Calculated properties

* MgZnSe2 (P3m1): PBEsol+U direction-averaged hole mass m_h (harmonic mean) 0.349 mₑ
* WMoS2Te2 (P-6m2), -0.5% biaxial strain in the (10-10) plane: rev-vdW-DF2 volume per atom 21.2 A^3/atom
* ZrSiN₂O (Cc), at the lattice parameters of GeSiN₂O: r²SCAN conduction-band effective mass 1.69 mₑ
* InS, sheet, on the lattice of InSe: HSE06@PBE calculated direct gap E_g,dir 2.087 eV
* ordered MoHf₀.₅Ti₀.₅O₄ (Immm): MACE-MPA-0 (machine-learned potential) wavenumber of the lowest-lying optical phonon at the Brillouin zone centre (negative if imaginary) -121.2 cm⁻¹
* K₂NiP₂O₇ (P2₁2₁2): PBE+U largest local magnetic moment (spin contribution) 1.810 μB
* Hf5N5O2 (C2/m), -1% uniaxial strain along [010]: vdW-DF2 DOS near E_F (about ±0.4 eV) 0.117 states/eV per atom, energy relative to the unstrained structure 1.722 meV/atom, axial stress under uniaxial loading (tensile positive) -4.512 GPa
* PdCoOS (R3m), +2.4% strain along [0001], no Poisson relaxation: GGA-PBEsol (remark: doubtful) DOS near E_F (about ±0.2 eV) 0.482 states/eV per atom
* CrW3N4 (R-3m): MACE-MPA-0 (machine-learned potential) (remark: doubtful: it relaxed to a cell whose proportions differ from the given one's by over 8%; without LO-TO splitting) highest-frequency Γ mode without LO–TO splitting 591 cm⁻¹
* LiAg2Pb (Fm-3m), on the lattice of LiAg2Sn: GGA-PBE wavenumber of the lowest-lying optical phonon at the Brillouin zone centre (negative if imaginary) 91.76 cm⁻¹
* A15 V₃Si, -3% (111) biaxial strain: PET-OMat-S (machine-learned potential) energy relative to the unstrained structure 25.90 meV/atom, average in-plane normal stress (+ tensile, − compressive) -11.32 GPa
* WRuIrCo (Pmmm): GGA-PBEsol heat of formation -0.16 eV/atom